Calculated properties

Task: estimate the rev-vdW-DF2 result for the reaction SiH3N(CH3)2* → N(CH3)2* + SiH3* on Si-terminated PtSi(011) (axes b < a < c) precovered with 5.1 F per nm² (1.58 nm² surface supercell) (remark: this method missed its lab check on clean surfaces' barriers; the surface itself rearranges; the layer rearranges into a higher form than its reference, and a lower one may exist; any barrier to entering the layer is left out).
Answer: ETS − E(gas-phase reactant) 0.19 eV

Task: estimate the r2SCAN-D4//ωB97X-D3(BJ) result for an intermediate of the gas-phase insertion CoCl2 + SiF2 → Co(SiClF2)Cl (quartet, with both the old and the new bonds) (remark: not checked against measurements).
Answer: ΔH_298 with respect to the isolated reactants -109.1 kJ/mol

Q: What does DFT-r2SCAN give for the complex formed by B-site Be and a B vacancy (Be(B)–V(B)) in zinc-blende boron nitride (charge-state-specific ground-state geometry) (remark: the pair may not be bound; not checked against measurements)?
A: The lowest principal elastic dipole moment at charge -2 and EF = Ev (positive sign: defect expands the lattice) is 7.1 eV, the P2 (principal elastic dipole components ordered P1 ≤ P2 ≤ P3, positive = expansive), q = -2, EF = E_VBM is 10.1 eV and the maximum eigenvalue of the elastic dipole tensor Pij for q = -2 and EF = E_VBM (positive = expansive) is 17.6 eV.

Q: What does r2SCAN on r2SCAN+rVV10 geometries give for hexagonal WSe2 (2H, P63/mmc) with 12.5% V occupancy of the W site (2.0×10²¹ V atoms/cm³) (layered bulk, neutral dopants in a periodic supercell, undoped r2SCAN+rVV10 lattice parameters, without SOC) (remark: not checked against measurements)?
A: The Fermi level position below the VBM in a rigid-band model of the undoped host with the same number of holes is 0.456 eV and the rigid-band DOS at EF of the host at the same p-type carrier concentration is 1.2e+22 per eV per cm³.

Task: estimate the DFT-r2SCAN result for an extra Sr atom in organosilicate glass (SiCOH) with one methyl group to three Si (q = +2 e, averaged over the simulation cells) (remark: the glass is a bond-switching model).
Answer: Bader net charge qB of Sr at the top of the migration barrier 1.68 e, total magnetization at the diffusion saddle point 0.0 μB, nearest-neighbour distance of Sr at the migration saddle point 2.42 Å and E_strain(TS) of the amorphous host, migration 1.76 eV

Task: estimate the DD-r2SCAN result for the complex formed by O-site C and Al-site Ge (C(O)–Ge(Al)) in α-aluminium oxide (charge-state-specific ground-state geometry) (remark: not checked against measurements).
Answer: (1+/0) CTL above the VBM 3.89 eV, dε(+1/0)/dP, referenced to the VBM 1 meV/GPa and pressure dependence of the (+1/0) level depth below EC, d(EC − ET)/dP 49 meV/GPa

Task: estimate the transition-state theory with Eckart tunneling on PW6B95-D3(BJ)//ωB97X-D3(BJ) result for the gas-phase abstraction Ir(EtCp)(CO)2 + CH3 → Ir(cyclo[C(CH2CH2)CHCHCHCH])(CO)2 + CH4 (remark: not checked against measurements).
Answer: log10 k at 100 °C (high-pressure limit, k in cm³ molecule⁻¹ s⁻¹) -18.9, log10 k at 200 °C (high-pressure limit, k in cm³ molecule⁻¹ s⁻¹) -18.0, log10 k at 300 °C (high-pressure limit, k in cm³ molecule⁻¹ s⁻¹) -17.3 and log10 k at 400 °C (high-pressure limit, k in cm³ molecule⁻¹ s⁻¹) -16.7

Q: What does HSE06-D3(BJ)//r2SCAN+rVV10 with a CCSD(T) cluster correction give for the etch step (*O)2Si(CH3)2 + HF(g) + HF(g) → (*O)SiF(CH3)2 + *OH + HF(g) (HF breaking the Si-O back bond, with a second HF as the proton's relay) on a-SiO2 with 4.1 Si-CH3 groups/nm² (Si site with initial bond lengths Si-O 1.64, 1.65 Å and Si-C 1.84, 1.85 Å, breaking the 1.65 Å bond, 1.45 nm² cell) (remark: r2SCAN+rVV10 missed its lab check on barriers; may include the release of crowding strain; one patch of a glass that a learned potential made; one site of one small amorphous model)?
A: The saddle-point energy relative to the separated-reactant asymptote is 0.45 eV.

Q: What does LAK on r2SCAN geometries give for an O atom (bonded to 3 In and 1 Ga at 1.84 to 2.34 Å) in non-crystalline In-Ga oxide of metal composition In:Ga = 2:1 (no defects, quench #6) (remark: such values missed their lab check; a learned potential made the glass)?
A: The ¹⁷O quadrupolar coupling constant C_Q is -2.80 MHz.

Q: What does HISS give for the complex formed by O-site C and Hf-site Si (C(O)–Si(Hf)) in monoclinic hafnium dioxide (P2_1/c, No. 14) (on O bonded to 4 Hf at 2.20 Å on average, magnetization 0 μB per cell at charge 0 and 1 μB per cell at charge -1) (remark: it has rearranged away from the named sites; one charge is never the lowest (negative U); a lower electronic state was found; such values missed their lab check)?
A: The vertical optical transition energy for electron ionization at q = -1 is 4.85 eV.

Q: What does r2SCAN on HSE06 geometries give for interstitial Ir in 4H-SiC (P63mc) (4H polytype, charge +2, spin 1/2, about Cs symmetry, nucleus: Ir with 6 C at 2.17 to 2.36 Å and 5 Si at 2.18 to 2.63 Å, part of the defect and with the most spin) (remark: this charge is never the stable one; sensitive to the k-mesh)?
A: The Voronoi atomic spin population ρ is 0.437 electrons.

Q: What does TASK on r2SCAN geometries give for Zn-doped Ge (Fd-3m, 6.8×10²⁰ cm⁻³, 1.56 at.% substitutional Zn) (neutral dopants in a periodic supercell, undoped r2SCAN lattice parameters, without SOC, CBM taken at L) (remark: not checked against measurements)?
A: The number of free holes per dopant atom is 2.

Q: What does transition-state theory on r2SCAN+rVV10 give for the reaction Zr-O + H2 → Zr-H + H-O of one molecule with one Zr-O bond in non-crystalline Zr2Al2O7 (local geometry of one site picked for a low-energy final state: 2 Å bond from the attacked Zr (6 O ligands) to the leaving O (bound to 3 Zr, angles to the bond 103° and 126°)) (remark: not checked against measurements; a learned potential made the glass; other bonds change too; the search is unsure in glasses with a metal; the attacked bond doesn't fully break; no tunnelling or back reaction)?
A: The log10(r/s⁻¹) for the per-bond rate r at 400 °C and an equilibrium gas pressure of 1 bar is -3.0 and the log10(r/s⁻¹) for the per-bond rate r at 900 °C and an equilibrium gas pressure of 1 bar is 1.0.

Task: estimate the RPBE result for diffusion of the pair of substitutional Si and a vacancy on Ni sites along the Σ5 (310)[001] symmetric tilt grain boundary in CsCl-type NiAl (remark: not checked against measurements; a path might leave an antisite behind; a lower path may exist).
Answer: activation energy for migration along [1-30] 3.15 eV

Q: What does HSE06 on r2SCAN geometries give for a Ga atom (bonded to 5 O; 3.95 Å from the defect) (the higher in coupling of 2 such) at an O vacancy holding one H (charge -1; as H on metal; the missing O was bonded to 3 Ga; nearest metals Ga at 1.8 Å, Ga at 1.8 Å, Ga at 2.6 Å, Ga at 3.4 Å and Ga at 3.5 Å) in non-crystalline In-Ga oxide of metal composition In:Ga = 1:5 (remark: such values missed their lab check; a learned potential made the glass; metals trap two of the electrons, and in HSE06 such forms are almost never as stable as charge +1; includes a lasting rearrangement of the glass)?
A: The nuclear quadrupole coupling constant C_Q of ⁷¹Ga is -12.7 MHz.

Task: estimate the DFT-r2SCAN result for an O atom (bonded to 2 In and 3 Zn; to 2 In and 2 Zn without the defect; 2.53 Å from the defect) at interstitial H (charge -1; as H on metal; nearest metals Zn at 1.6 Å, Zn at 1.9 Å, In at 2.2 Å, Zn at 3.0 Å and In at 3.4 Å) in non-crystalline In-Zn oxide of metal composition In:Zn = 1:2 (remark: such values missed their lab check; a learned potential made the glass; usually not the lowest form at this charge).
Answer: ¹⁷O quadrupolar coupling constant C_Q 1.71 MHz and electric-field-gradient (EFG) asymmetry η 0.77

Task: estimate the r2SCAN ΔSCF on r2SCAN+rVV10 geometries result for a Ti atom (in C8H20N2Ti; bonded to 2 N, and to 2 O of the surface) of the adsorbed product of the step O-H* + O-Ti(NEt2)3* → (O)2Ti(NEt2)2* + HNEt2 (earlier: Ti(NEt2)4 binds at O-H and loses NEt2 as HNEt2) on hydroxylated anatase TiO2(001), with 4.7 terminal OH per nm² (coverage 0.78 per nm²) (remark: not checked against measurements; the real surface's full reconstruction is left out; the product may have lower forms; less sure for a transition metal in a compound).
Answer: core-level Ti 2p3/2 binding-energy shift (relative to Ti bonded to 4 N in gaseous Ti(NEt2)4) 1.50 eV, initial-state part of the Ti 2p3/2 shift (relative to Ti bonded to 4 N in gaseous Ti(NEt2)4) 2.20 eV and final-state (screening) part of the Ti 2p3/2 shift (relative to Ti bonded to 4 N in gaseous Ti(NEt2)4) -0.70 eV

Q: What does RPBE on rescaled r2SCAN geometries give for interstitial S in ZrN (Fm-3m) (most stable site, S takes a site of N and pushes that atom out, S next to 6 Zr, host N displaced off the lattice sites, S taken from S2 gas) (remark: not checked against measurements; the lowest interstitial has a host atom off its site, which may take a high barrier to reach; in the undisturbed crystal it would dissolve less, bind to vacancies much more strongly and perhaps move faster; the small cell strains the interstitial, raising its energy)?
A: The E_sol (no ZPE) is 4.63 eV and the energy of dissolution (r2SCAN ZPVE included) is 4.68 eV.

Task: estimate the DFT-PBEsol result for S grain-boundary diffusion in fcc Rh along the Σ5 (310)[001] symmetric tilt boundary (remark: the same calculation in r2SCAN missed its lab check).
Answer: energy penalty for substitutional occupancy by S relative to its most stable state there 0.45 eV, ΔE(S_Rh–V_Rh) vs. the lowest-energy S configuration there 1.16 eV and energy of interstitial or interstitialcy S above the most favourable S configuration there 0.00 eV

Task: estimate the r2SCAN with semicore states result for an O atom (bonded to 3 In at 2.10 to 2.18 Å) in non-crystalline In-Ga oxide of metal composition In:Ga = 1:1 (no defects, quench #7) (remark: such values missed their lab check; a learned potential made the glass).
Answer: ¹⁷O quadrupolar coupling constant C_Q 5.73 MHz

Task: estimate the PBEsol on HSE06 geometries result for the complex formed by O-site F and an O vacancy (F(O)–V(O)) in A-lanthanum(III) oxide (charge -3, spin 1, on the O site with 6 La at a mean 2.73 Å and the O site with 4 La at a mean 2.39 Å, about C1 symmetry, nucleus: La with 6 O at 2.41 to 3.16 Å, 3.75 Å from the atom with the most spin) (remark: the ground state is unsure).
Answer: Voronoi atomic spin population ρ 0.232 electrons

Q: What does ωB97M-V/C-PCM//B3LYP-D4 give for aqueous-phase H2PO4⁻ attack cleaving the B–O linkage of a B(OH)F-OSi(OH)3 cluster representing borosilicate glass (3 additional explicit water molecules, 1 M etchant, associative pathway, not the lowest path found) (remark: this method missed its lab check; rough, as a constrained structure stands in for a saddle)?
A: The Gibbs free energy barrier at 25 °C (largest rise from the reactants or any preceding minimum) is 49.5 kJ/mol.

Task: estimate the DFT-r2SCAN result for a regular O atom (as a self-trapping site) near the interface of amorphous HfO2 on amorphous SiO2 (4.6 Å from interface 2 in a-HfO2, coordinated by 2 Hf) (remark: one site in one model; shallow levels aren't counted; a charge that is stable in HSE06 wasn't tried in r2SCAN).
Answer: charge state stable throughout the band gap of amorphous HfO2 0.00 e

Q: What does LDA on r2SCAN+rVV10 geometries give for a free-standing (110) film of 4 cation layers cut from α-PbO2-type (Pbcn) GeO2 (indexed on a 4.3 × 5.3 × 4.8 Å cell, with 3 H2O taken up on each face per 33 Å² cell) (remark: not checked against measurements)?
A: The energy relative to bulk rutile (P42/mnm) and isolated H2O at 0 K is -193.7 meV per cation and the parent-crystal energy referenced to the bulk P42/mnm rutile phase is 91.3 meV per cation.